- Sr2RhH5 [I4mm]: DFT (PBE) density 4.21 g/cm3, E_compound − E_competing phases -15 meV/atom, atomisation energy per atom 3.10 eV/atom [measured: Sr2RhH5 (fluorite-type metal lattice, Fm-3m): density = 4.2 g/cm³]
- ScCu2ErTe4 [P2/m]: HSE06 hybrid DFT (remark: 4f levels left out) calculated energy band gap 0.7 eV
- Co2MnHfH [P42/mmc]: r2SCAN meta-GGA highest magnetic moment on any atom 3.46 Bohr magnetons, magnetization 1.19 T, absolute spin polarisation at the Fermi level 88 %, energy change from FM to the most stable non-FM ordering 156 meV per magnetic atom
- TaNa2CsS4 [Ama2]: r²SCAN+rVV10 formation energy -1.3 eV/atom